Calculated properties

* tetragonal Al1 Ge1 Ni6 [P4/mmm, No. 123]: r2SCAN interband part of Im ε(ω) at a photon energy of 3 eV 8.6, interband part of Im ε(ω) at a photon energy of 5 eV 7.9
* Ru2IrGa3 [P4/mmm]: r2SCAN formation energy -0.40 eV/atom